Simulation summary

PBE gives Sc₄Sb₃AsSe₈Te₄ [R3m] (remark: doubtful: it includes the strain energy of another functional's geometry) an energy of mixing from ScSbSe2Te and ScAsSe2Te in the R3m structure of -0.299 meV/atom.